First-principles data

When BaFe4O8Sr (space group P-31m) is calculated with r2SCAN+U, the bulk elastic modulus is 95 GPa.